Calculations on Mn3Al18C11 (P2/c) with r2SCAN meta-GGA yield a shear modulus of 95 GPa and a tensile modulus of 234 GPa. Calculations on Li₂Ti₅N₇ (C2/m) (double counting: following, bands: r2scan, kelvin: 600, wavelength: 5000) with r2SCAN+DMFT at 600 K with no U on the anions, paramagnetic, from the conductivity under 0.5 eV yield a plasma energy from the DMFT conductivity integrated up to 0.5 eV of 3.05 eV. Calculations on TlCuHfSe3 (Cmcm) with HSE06 hybrid DFT yield a calculated electronic band gap of 1.25 eV. With r2SCAN+rVV10, we obtain for Cs₃Nb₃MoTe₈ (P6₃/mmc) a net magnetization of 0.00 μB/atom. Calculations on the (100) surface of Sc4GaS3 (I4/mmm) with r2SCAN meta-GGA yield a work function φ of 3.45 eV. With HSEsol, we obtain for MgIn₄Se₇ (P2₁) a V/N of 28.3 A^3/atom. With vdW-DF-cx, we obtain for ZnGaAl₂ (P4/mmm) a V/N of 16.2 A^3/atom. With r2SCAN, harmonic, we obtain for YNbB₄ (P6/mmm) a min ω_opt(Γ) (r2SCAN, < 0 if imaginary) of 193 cm⁻¹, a maximum Γ-point phonon frequency ω_max (r²SCAN, no non-analytic term correction) of 755 cm⁻¹, a lowest r2SCAN vibrational frequency among modes that double the unit cell (negative for an imaginary mode) of 125 cm⁻¹, a frequency of the leading phonon instability in r²SCAN (negative, 0 if no mode is unstable) of 0 cm⁻¹, an upper limit of the r2SCAN phonon spectrum of 776 cm⁻¹ and a ⟨ω_ph⟩ (r2SCAN) of 472 cm⁻¹.